compound; symmetry; case; method; formation energy [eV per atom]; experimental value
AuAgSb; #129; -; DFT (LDA); 0.13; -
Al5ScN6; #155; -; revPBE; -1.19; -
TaRuSr2O6; #123; -; MACE-MPA-0 (machine-learned potential); -2.58; -
Na3Bi; Fm-3m; -; PET-OMat-S (machine-learned potential); -0.35; Na3Bi (P63/mmc): formation enthalpy -190.5 kJ/mol
GeBi2Te4; -; sheet; DFT-PBEsol; -0.16; -
Sn2Si3O10; #5; -; MACE-MPA-0 (machine-learned potential); -2.34; -
Hf6CN5; #12; -; DFT-PBE; -1.66; -
As2STe2; R3m; -; PBE+D3(BJ); -0.04; -
Al3Ag2Co; #156; -; DFT-PBE; -0.12; -
silver gallate; #123; -; r²SCAN+D3(BJ); -0.85; -
Al2In2ScN5; #12; -; DFT (LDA); -1.00; -
AuAgS; #63; -; DFT (LDA); 0.04; -